{"compound": "monoclinic ZrO2", "system": "F_i–Ca_Zr center", "method": "hybrid DFT (HSE06)", "remark": "Ca_Zr–F_i can rearrange into a lower defect", "total magnetisation (charge state -3) [Bohr magnetons]": 0}
{"compound": "wurtzite ZnSe", "system": "N_Se defect, in the growth that favours it most", "method": "r²SCAN with HSE06 band edges", "formation energy (EF = Eg/2) [eV]": 1.67}